Calculated properties

gaseous WH(NH2)Cp2
functional: ωB97X-D3(BJ)
magnitude of the dipole moment: 1.64 D

gaseous GeEt3
functional: PBE0-D3(BJ)
total dipole moment: 0.73 D
HOMO level: -5.15 eV
calculated E_LUMO − E_HOMO: 3.23 eV
ZPE correction to the electronic energy: 513.3 kJ mol⁻¹
standard entropy S° at 298 K: 441 J/(mol K)
strongest IR band position (harmonic): 3035 cm-1

gaseous [InMe2F]2
functional: PBE0-D3(BJ)
total dipole moment: 0.01 D
HOMO level: -7.46 eV
calculated E_LUMO − E_HOMO: 6.85 eV
ZPE correction to the electronic energy: 385.1 kJ mol⁻¹
standard entropy S° at 298 K: 555 J/(mol K)
strongest IR band position (harmonic): 388 cm-1

gaseous MoHCp(CO)3
functional: ωB97X-D3(BJ)
magnitude of the dipole moment: 3.69 D

gaseous BH(OH)2, name: dihydroxyborane
functional: ωB97M-V without VV10//ωB97X-D3(BJ)
permanent electric dipole moment: 1.53 D

gaseous Ti(C5Me5)(NH2)3
functional: PBE0-D3(BJ)
total dipole moment: 1.09 D
HOMO level: -6.07 eV
calculated E_LUMO − E_HOMO: 5.73 eV
ZPE correction to the electronic energy: 783.4 kJ mol⁻¹
standard entropy S° at 298 K: 592 J/(mol K)
strongest IR band position (harmonic): 682 cm-1

gaseous Hf(CH2SiH2CH2SiH2Cl)Cl3
functional: ωB97X-D3(BJ)
magnitude of the dipole moment: 4.57 D

gaseous GaCl(NMe3), name: chloro(trimethylamine)gallium
functional: ωB97M-V without VV10//ωB97X-D3(BJ)
permanent electric dipole moment: 4.66 D

gaseous [GaCl2(OiPr)]2
functional: PBE0-D3(BJ)
total dipole moment: 0.01 D
HOMO level: -8.95 eV
calculated E_LUMO − E_HOMO: 7.81 eV
ZPE correction to the electronic energy: 536.3 kJ mol⁻¹
standard entropy S° at 298 K: 619 J/(mol K)
strongest IR band position (harmonic): 975 cm-1

isolated neutral V–Hg diatomic system, lowest state found, positive when the dipole vector (− to +) points toward Hg
functional: scalar-relativistic r2SCAN
μ at 0.7 Å separation: -2.96 D
μ at 0.8 Å separation: -2.57 D
μ at 0.9 Å separation: -2.58 D
μ at 1 Å separation: -2.88 D
μ at 1.1 Å separation: -3.35 D
μ at 1.2 Å separation: -0.65 D

gaseous TeCl, name: tellurium monochloride
functional: ωB97M-V without VV10//ωB97X-D3(BJ)
permanent electric dipole moment: 1.47 D

gaseous Al(MeCp), name: (methylcyclopentadienyl)aluminium
functional: ωB97M-V without VV10//ωB97X-D3(BJ)
permanent electric dipole moment: 1.18 D

gaseous W(vinyl)F5, name: pentafluoro(vinyl)tungsten
functional: ωB97M-V without VV10//ωB97X-D3(BJ)
permanent electric dipole moment: 2.67 D

isolated neutral In–Xe diatomic system, lowest state found, positive when the dipole vector (− to +) points toward Xe
functional: scalar-relativistic r2SCAN
μ at 0.35 Å separation: 3.20 D
μ at 0.4 Å separation: 3.64 D
μ at 0.45 Å separation: 1.72 D
μ at 0.5 Å separation: 1.53 D
μ at 0.6 Å separation: -0.19 D
μ at 0.7 Å separation: 0.75 D

an isolated pair of neutral B and Sc atoms, lowest electronic state found, positive if the Sc end is positive
functional: scalar-relativistic r2SCAN
μ at 0.1 Å separation: 1.87 D
μ at 0.125 Å separation: 1.64 D
μ at 0.15 Å separation: 1.40 D
μ at 0.2 Å separation: 1.06 D
μ at 0.25 Å separation: 2.78 D
μ at 0.3 Å separation: 2.42 D

gaseous AlEt2
functional: PBE0-D3(BJ)
total dipole moment: 0.56 D
HOMO level: -4.94 eV
calculated E_LUMO − E_HOMO: 3.11 eV
ZPE correction to the electronic energy: 335.4 kJ mol⁻¹
standard entropy S° at 298 K: 369 J/(mol K)
strongest IR band position (harmonic): 3034 cm-1

gaseous B(OEt)2, name: diethoxoboron
functional: ωB97M-V without VV10//ωB97X-D3(BJ)
permanent electric dipole moment: 2.03 D

isolated neutral Mg–Al diatomic system, lowest state found, positive when the dipole vector (− to +) points toward Al
functional: scalar-relativistic r2SCAN
μ at 1.4 Å separation: -1.00 D
μ at 1.5 Å separation: -1.14 D
μ at 1.6 Å separation: -1.30 D
μ at 1.8 Å separation: -1.63 D
μ at 2 Å separation: -1.93 D
μ at 2.2 Å separation: -1.28 D

gaseous Cu(acnac), acnac: 4-methylamino-3-penten-2-onato
functional: PBE0-D3(BJ)
total dipole moment: 2.54 D
HOMO level: -5.78 eV
calculated E_LUMO − E_HOMO: 4.91 eV
ZPE correction to the electronic energy: 402.4 kJ mol⁻¹
standard entropy S° at 298 K: 419 J/(mol K)
strongest IR band position (harmonic): 1546 cm-1

gaseous Al(SH)3
functional: PBE0-D3(BJ)
total dipole moment: 0.02 D
HOMO level: -7.79 eV
calculated E_LUMO − E_HOMO: 6.81 eV
ZPE correction to the electronic energy: 74.9 kJ mol⁻¹
standard entropy S° at 298 K: 357 J/(mol K)
strongest IR band position (harmonic): 544 cm-1

gaseous ScCl2(NMe2)
functional: PBE0-D3(BJ)
total dipole moment: 3.29 D
HOMO level: -6.98 eV
calculated E_LUMO − E_HOMO: 4.74 eV
ZPE correction to the electronic energy: 220.3 kJ mol⁻¹
standard entropy S° at 298 K: 399 J/(mol K)
strongest IR band position (harmonic): 465 cm-1

gaseous YCp2(OSiMe3)
functional: PBE0-D3(BJ)
total dipole moment: 1.20 D
HOMO level: -6.44 eV
calculated E_LUMO − E_HOMO: 5.11 eV
ZPE correction to the electronic energy: 740.2 kJ mol⁻¹
standard entropy S° at 298 K: 613 J/(mol K)
strongest IR band position (harmonic): 995 cm-1

gaseous Si(CH3)2(N(CH3)2)(OSiH2OSiH2N(CH3)2)
functional: ωB97X-D3(BJ)
magnitude of the dipole moment: 1.41 D

gaseous HfF2(NH3), name: amminedifluorohafnium
functional: ωB97M-V without VV10//ωB97X-D3(BJ)
remark: the spin-orbit correction may lower a closed shell slightly too much
permanent electric dipole moment: 6.22 D

gaseous RhHCpI(CO)
functional: ωB97X-D3(BJ)
magnitude of the dipole moment: 5.43 D

gaseous [CdCl2]2
functional: PBE0-D3(BJ)
total dipole moment: 0.02 D
HOMO level: -8.75 eV
calculated E_LUMO − E_HOMO: 6.16 eV
ZPE correction to the electronic energy: 12.3 kJ mol⁻¹
standard entropy S° at 298 K: 436 J/(mol K)
strongest IR band position (harmonic): 369 cm-1

an isolated pair of neutral Be and Kr atoms, lowest electronic state found, positive if the Kr end is positive
functional: scalar-relativistic r2SCAN
μ at 2.4 Å separation: 3.01 D
μ at 2.6 Å separation: 2.19 D
μ at 2.8 Å separation: 1.54 D
μ at 3 Å separation: 1.05 D
μ at 3.25 Å separation: 0.63 D
μ at 3.5 Å separation: 0.37 D

gaseous HfBr2, name: hafnium dibromide
functional: ωB97M-V without VV10//ωB97X-D3(BJ)
remark: spin-contaminated
permanent electric dipole moment: 0.01 D

gaseous Mn(OH)2, name: dihydroxomanganese
functional: ωB97M-V without VV10//ωB97X-D3(BJ)
permanent electric dipole moment: 1.53 D

gaseous MoH(OSi(NH2)3)F4
functional: ωB97X-V
magnitude of the dipole moment: 6.18 D

gaseous MoO2
functional: ωB97X-D3(BJ)
magnitude of the dipole moment: 4.92 D

gaseous Al(CH2)(CH3)2
functional: ωB97X-D3(BJ)
magnitude of the dipole moment: 0.17 D